First-principles data

Compound  Space group  System  Functional  Strain ε at the optimal simple lattice match with Cu(001) [%]  Minimum coincidence cell area A<sub>min</sub> on Cu(001) (misfit ≤ 2%) [Å²]
orthorhombic MoGa<sub>2</sub>  Cmcm  substrate: Cu(001)  r²SCAN  1.9  13